orthorhombic Th2KSe6 [No. 71] | r2SCAN+rVV10 | nearest neighbours (Se–Se): 2.73 Å | nearest neighbours (Th–Se): 2.97 Å | nearest neighbours (K–Se): 3.36 Å
monoclinic Bi5Au2Ba4 [No. 10] | r2SCAN+rVV10 | nearest neighbours (Au–Au): 2.69 Å | nearest neighbours (Au–Bi): 2.84 Å | nearest neighbours (Bi–Bi): 3.12 Å | nearest neighbours (Ba–Au): 3.55 Å | nearest neighbours (Ba–Bi): 3.57 Å
cubic RhSbTe [No. 198] | r²SCAN | nearest neighbours (Rh–Sb): 2.66 Å | nearest neighbours (Rh–Te): 2.68 Å
monoclinic UCr2Tl2Se6 [No. 12] | r2SCAN+rVV10 | nearest neighbours (Cr–Se): 2.58 Å | nearest neighbours (U–Se): 2.81 Å | nearest neighbours (Tl–Se): 3.23 Å
double perovskite Mn2NdBaO6 | r2SCAN+U | nearest neighbours (Mn–O): 1.92 Å | nearest neighbours (Nd–O): 2.63 Å | nearest neighbours (Ba–O): 2.75 Å
trigonal Gd2GeCl2 [No. 164] | r2SCAN+rVV10 | nearest neighbours (Gd–Cl): 2.84 Å | nearest neighbours (Gd–Ge): 2.89 Å
KRaUO4 [I4mm] | r2SCAN+U | nearest neighbours (U–O): 2.03 Å | nearest neighbours (Ra–O): 2.66 Å | nearest neighbours (K–O): 2.76 Å
monoclinic Ag5Pd2La4 [No. 10] | r²SCAN | nearest neighbours (Pd–Pd): 2.78 Å | nearest neighbours (Pd–Ag): 2.83 Å | nearest neighbours (Ag–Ag): 2.84 Å | nearest neighbours (La–Pd): 2.92 Å
orthorhombic Al3La2 [No. 43] | r²SCAN | nearest neighbours (Al–Al): 2.73 Å | nearest neighbours (La–Al): 3.24 Å
tetragonal Au4LaGe2 [No. 136] | r²SCAN | nearest neighbours (Au–Ge): 2.56 Å | nearest neighbours (La–Ge): 3.16 Å
RbPdVS4 [I4/mcm] | r2SCAN+rVV10 | nearest neighbours (V–S): 2.15 Å | nearest neighbours (Pd–S): 2.33 Å | nearest neighbours (Rb–S): 3.40 Å
monoclinic CdBi2S4 [No. 12] | r2SCAN+rVV10 | nearest neighbours (Cd–S): 2.56 Å | nearest neighbours (Bi–S): 2.63 Å